Task: estimate the DFT (LDA) result for Ag2ZrCl6 (space group R-3).
Answer: VRH shear modulus G 8.42 GPa, polycrystalline Young's modulus (Hill) 23.03 GPa, C11 40.02 GPa, C12 24.22 GPa and C13 21.41 GPa

Q: What does PET-OMAD-S (machine-learned potential) give for V3NbRu2 (space group P4/mmm)?
A: The VRH shear modulus G is 72.79 GPa, the polycrystalline Young's modulus (Hill) is 196.4 GPa, the C11 is 308.8 GPa, the C12 is 180.3 GPa, the C13 is 160.7 GPa and the C33 is 333.0 GPa.